[r2SCAN] GaSnSbO6 [No. 163]: hole eff. mass (ab plane) = 22 m_0, hole effective mass along the c axis = 2.3 m_0
[r²SCAN+U] BaCr(AsO4)2 [No. 12]: effective mass of holes at 11° to the bc-plane normal = 4.9 m_0, hole effective mass along b = 7.3 m_0, hole mass 11° off the c-axis = 18 m_0
[r²SCAN+U+rVV10] CsWH2Cl8 [P-1]: hole mass 10° off the c-axis = 5.8 m_0, mh* (9° from b*) = 21 m_0, effective mass of holes at 9° to the bc-plane normal = 37 m_0
[r2SCAN] Na2HPO4·H2O [No. 2]: m*h (10° off [1−10]) = 22 m_0, hole effective mass at 19° from the normal to the ab plane = 29 m_0
[r²SCAN+rVV10] SrAg2PbCl6 [R-3]: hole eff. mass (ab plane) = 3.9 m_0, hole effective mass along the c axis = 6.3 m_0
[r2SCAN] Cs3HSe2O8 [No. 15]: m*h (16° off [10−1]) = 20 m_0, m*h (6° off [101]) = 34 m_0, hole effective mass along b = 34 m_0
[r²SCAN+rVV10] GeSi2As3 [No. 12]: hole effective mass along the a axis = 0.29 m_0, hole effective mass along b = 0.83 m_0, hole effective mass perpendicular to the ab plane = 6.3 m_0
[r²SCAN+U] MgMnF6 [R-3]: hole eff. mass (ab plane) = 5.2 m_0, hole effective mass along the c axis = 4.5 m_0